fluorinated m-ZrO₂(1̄11) with 18.0 F/nm², ligand transfer F* + Ga(NMe2)3 → NMe2* + GaF(NMe2)2, which hands NMe2 to a top Zr atom (originally bonded to 5 F and 3 O), 1.33 nm² cell; r2SCAN+rVV10 (remark: the starting site has a lower form; the surface is metastable, as it has a lower form); equilibrium length of the newly formed N-Zr bond in the optimized product structure 1.98 Å